Computed values

1. Pca2₁ HfO<sub>2</sub> with 6.25% La on cation sites, compensated by vacancies on 1.56% of O sites, (111) film at -1% biaxial strain, one quasi-random Hf30La2O63 cell, single domain, axis 1 the long one and 3 along the polarization as counted from fluorite: DFT (PBEsol) (remark: not checked against measurements) piezoelectric modulus d<sub>33</sub>,f of a laterally clamped film along the surface normal -3.84 pm/V
2. Pca2₁ HfO<sub>2</sub> with 6.25% Ca on cation sites, compensated by vacancies on 3.12% of O sites, (111) film at +2% biaxial strain, one quasi-random Hf30Ca2O62 cell, single domain, axis 1 the long one and 3 along the polarization as counted from fluorite: DFT (r2SCAN) (remark: not checked against measurements) piezoelectric modulus d<sub>33</sub>,f of a laterally clamped film along the surface normal 1.36 pm/V
3. polar orthorhombic (Pca21) ZrO2 with Ca on 3.12% of the cation sites and compensating vacancies on 1.56% of the O sites, (111) film at -3% biaxial strain, one quasi-random Zr31CaO63 cell, single domain, axis 1 the long one and 3 along the polarization as counted from fluorite: DFT-LDA (remark: not checked against measurements) piezoelectric modulus d<sub>33</sub>,f of a laterally clamped film along the surface normal -7.18 pm/V
4. o-HfO<sub>2</sub> (Pca2₁, polar) with 3.12% of O sites vacant and uncompensated, (001) film at 0% biaxial strain, Hf32O62 cell, single domain, axis 1 the long one and 3 along the polarization as counted from fluorite: DFT-LDA (remark: not checked against measurements) piezoelectric modulus d<sub>33</sub>,f of a laterally clamped film along the surface normal -4.83 pm/V
5. wurtzite AlN doped with 33.3% Sc on the cation sites, (0001) film at -3% biaxial strain, one quasi-random Al32Sc16N48 cell, single domain: DFT-LDA (remark: not checked against measurements) piezoelectric modulus d<sub>33</sub>,f of a laterally clamped film along the surface normal 6.07 pm/V
6. Pca2₁ Hf<sub>0.5</sub>Zr<sub>0.5</sub>O<sub>2</sub> with Al on 12.5% and Ta on 12.5% of the cation sites, stress-free, one quasi-random Hf12Zr12Al4Ta4O64 cell, single domain, axis 1 the long one and 3 along the polarization as counted from fluorite: DFT (PBEsol) (remark: not checked against measurements; functionals disagree widely) effective piezoelectric coefficient d33,f of a clamped film along c -9.24 pm/V
7. wz-GaN:Zn,Si with 8.33% Zn and 8.33% Si as percentages of all cation sites, (0001) film at +2% biaxial strain, one quasi-random Ga40Zn4Si4N48 cell, single domain: DFT-LDA (remark: the same calculation in r2SCAN+rVV10 missed its lab check) piezoelectric modulus d<sub>33</sub>,f of a laterally clamped film along the surface normal 2.87 pm/V
8. wz-GaN:Ca,Zr with 8.33% Ca and 8.33% Zr as percentages of all cation sites, (0001) film at +2% biaxial strain, one quasi-random Ga40Ca4Zr4N48 cell, single domain: r2SCAN+rVV10 (remark: this method missed its lab check) piezoelectric modulus d<sub>33</sub>,f of a laterally clamped film along the surface normal 5.77 pm/V
9. wz-AlN:Mg,Si with 16.7% Mg and 16.7% Si as percentages of all cation sites, (0001) film at -1% biaxial strain, one quasi-random Al32Mg8Si8N48 cell, single domain: DFT (PBEsol) (remark: the same calculation in r2SCAN+rVV10 missed its lab check) piezoelectric modulus d<sub>33</sub>,f of a laterally clamped film along the surface normal 3.82 pm/V
10. Pca2₁ ZrO<sub>2</sub> with Al on 12.5% and Ta on 12.5% of the cation sites, stress-free, one quasi-random Zr24Al4Ta4O64 cell, single domain, axis 1 the long one and 3 along the polarization as counted from fluorite: r2SCAN+rVV10 (remark: not checked against measurements) effective piezoelectric coefficient d33,f of a clamped film along c -5.39 pm/V
11. polar orthorhombic (Pca21) ZrO2 with Bi on 18.8% of the cation sites and compensating vacancies on 4.69% of the O sites, stress-free, one quasi-random Zr26Bi6O61 cell, single domain, axis 1 the long one and 3 along the polarization as counted from fluorite: DFT (r2SCAN) (remark: not checked against measurements; a more distorted form of the stress-free polar phase is lower) effective piezoelectric coefficient d33,f of a clamped film along c -2.90 pm/V
12. Pca2₁ HfO<sub>2</sub> with 6.25% Gd on cation sites, compensated by vacancies on 1.56% of O sites, (001) film at -3% biaxial strain, one quasi-random Hf30Gd2O63 cell, single domain, axis 1 the long one and 3 along the polarization as counted from fluorite: DFT (r2SCAN) (remark: not checked against measurements; functionals disagree widely) piezoelectric modulus d<sub>33</sub>,f of a laterally clamped film along the surface normal -1.18 pm/V
13. polar orthorhombic (Pca21) ZrO2 with Ba on 6.25% of the cation sites and compensating vacancies on 3.12% of the O sites, (001) film at +2% biaxial strain, one quasi-random Zr30Ba2O62 cell, single domain, axis 1 the long one and 3 along the polarization as counted from fluorite: DFT-LDA (remark: not checked against measurements) piezoelectric modulus d<sub>33</sub>,f of a laterally clamped film along the surface normal -8.50 pm/V
14. polar orthorhombic (Pca21) HfO2 with Mo on 12.5% of the cation sites and compensating vacancies on 6.25% of the cation sites, stress-free, one quasi-random Hf26Mo4O64 cell, single domain, axis 1 the long one and 3 along the polarization as counted from fluorite: DFT-LDA (remark: not checked against measurements; functionals disagree widely) effective piezoelectric coefficient d33,f of a clamped film along c -5.26 pm/V
15. wurtzite AlN doped with 27.1% Sc on the cation sites, (0001) film at 0% biaxial strain, one quasi-random Al35Sc13N48 cell, single domain: r2SCAN+rVV10 (remark: not checked against measurements) piezoelectric modulus d<sub>33</sub>,f of a laterally clamped film along the surface normal 9.29 pm/V
16. wurtzite AlN doped with 33.3% In on the cation sites, (0001) film at +2% biaxial strain, one quasi-random Al32In16N48 cell, single domain: DFT-LDA (remark: the same calculation in r2SCAN+rVV10 missed its lab check) piezoelectric modulus d<sub>33</sub>,f of a laterally clamped film along the surface normal 6.02 pm/V
17. wurtzite Al0.67Sc0.33N with Be on 8.33% of the cation sites and O on 8.33% of the anion sites, stress-free, one quasi-random Al28Sc16Be4N44O4 cell, single domain: hybrid DFT (HSE06) (remark: the same calculation in r2SCAN+rVV10 missed its lab check; functionals disagree widely) effective piezoelectric coefficient d33,f of a clamped film along c 12.83 pm/V
18. polar orthorhombic (Pca21) HfO2 with Ti on 6.25% of the cation sites, (111) film at +2% biaxial strain, one quasi-random Hf30Ti2O64 cell, single domain, axis 1 the long one and 3 along the polarization as counted from fluorite: DFT (PBEsol) (remark: not checked against measurements) piezoelectric modulus d<sub>33</sub>,f of a laterally clamped film along the surface normal -0.95 pm/V
19. wurtzite Al0.67Sc0.33N with La on 16.7% of the cation sites, (0001) film at -2% biaxial strain, one quasi-random Al24Sc16La8N48 cell, single domain: DFT (r2SCAN) (remark: the same calculation in r2SCAN+rVV10 missed its lab check) piezoelectric modulus d<sub>33</sub>,f of a laterally clamped film along the surface normal 6.99 pm/V
20. Pca2₁ ZrO<sub>2</sub> with 6.25% In on cation sites, compensated by vacancies on 1.56% of O sites, (111) film at 0% biaxial strain, one quasi-random Zr30In2O63 cell, single domain, axis 1 the long one and 3 along the polarization as counted from fluorite: DFT (PBEsol) (remark: not checked against measurements) piezoelectric modulus d<sub>33</sub>,f of a laterally clamped film along the surface normal -1.92 pm/V
21. polar orthorhombic (Pca21) HfO2 with Si on 6.25% of the cation sites, stress-free, one quasi-random Hf30Si2O64 cell, single domain, axis 1 the long one and 3 along the polarization as counted from fluorite: DFT (PBEsol) (remark: not checked against measurements) effective piezoelectric coefficient d33,f of a clamped film along c -4.92 pm/V
22. wz-AlN:Zn,Zr with 16.7% Zn and 16.7% Zr as percentages of all cation sites, (0001) film at +3% biaxial strain, one quasi-random Al32Zn8Zr8N48 cell, single domain: DFT-LDA (remark: the same calculation in r2SCAN+rVV10 missed its lab check) piezoelectric modulus d<sub>33</sub>,f of a laterally clamped film along the surface normal 16.46 pm/V
23. wurtzite Al<sub>0.75</sub>Sc<sub>0.25</sub>N doped with 8.33% La on the cation sites, (0001) film at 0% biaxial strain, one quasi-random Al32Sc12La4N48 cell, single domain: r2SCAN+rVV10 (remark: this method missed its lab check) piezoelectric modulus d<sub>33</sub>,f of a laterally clamped film along the surface normal 9.66 pm/V
24. wz-ZnO:Li,Sc with 25% Li and 25% Sc as percentages of all cation sites, stress-free, one quasi-random Zn24Li12Sc12O48 cell, single domain: r2SCAN+rVV10 (remark: this method missed its lab check) effective piezoelectric coefficient d33,f of a clamped film along c 39.01 pm/V